When CoSnGe (space group F-43m) is calculated with r2SCAN, the density of states at the Fermi level with spin-orbit coupling is 0.48 per eV per atom.
When SrCaMnTe3 (space group Cmcm) is calculated with r²SCAN+rVV10 (remark: elastically unstable), the stiffness coefficient c11 is 71.4 GPa, the stiffness coefficient c12 is 26.1 GPa, the stiffness coefficient c13 is 15.1 GPa, the stiffness coefficient c22 is 54.3 GPa, the stiffness coefficient c23 is 15.9 GPa and the stiffness coefficient c33 is 46.1 GPa.